formula, space group, functional, remark, result
PaInKCl6, P-31c, r2SCAN+rVV10, -, electron band mass 24.00 m₀
CaSc, P4/nmm, r²SCAN, -, magnetization M 0.23 μ_B/atom
PuAuO5, P-1, HSE, -, computed direct gap E_g^dir 1.62 eV
VNaBr4, P-1, r2SCAN+U+rVV10, -, electron band mass 7.70 m₀
InZn2Rh5B2, P4/mbm, r²SCAN, -, absorptive part of the interband relative permittivity at 3 eV 12; absorptive part of the interband relative permittivity at 5 eV 7.7
Sn2Ca3O7, Cmcm, r2SCAN shifted to the HSE06 gap, -, photon energy hν at the 1 per micron onset of direct absorption 4.60 eV; computed blueshift of the absorption onset from the bandgap 0.37 eV; photon energy hν at the 10 per micron onset of direct absorption 5.33 eV; optical absorption coefficient for vertical transitions at a wavelength of 589 nm 0.00 per μm; limiting efficiency of a 0.5-micrometre-thick solar cell based on the direct absorption spectrum 0.0 %
CuNa3H4, Pmn21, HSE, -, computed band-gap energy 3.22 eV
Zn3Au5, Cmmm, r²SCAN, -, L* 87; color coordinate a* 2; color parameter b* 7; CIELAB chroma 7
NiFe5, P4/mmm, r²SCAN, elastically unstable, crystal density 7.96 g/cm^3
SnAu2Te3, Imm2, r2SCAN+rVV10, -, ρλ figure of merit along the worst transport axis 138 ×10⁻¹⁶ Ω m²
MgRh3S6O24, R3, r²SCAN, -, computed E_CBM − E_VBM in the gapped spin channel 2.18 eV
Ag3Ge4Te8, C2/m, r2SCAN+rVV10, -, mean atoms-in-molecules (AIM) basin volume for Ag 19.5 Å^3; mean atoms-in-molecules (AIM) basin volume for Ge 18.6 Å^3; mean atoms-in-molecules (AIM) basin volume for Te 31.9 Å^3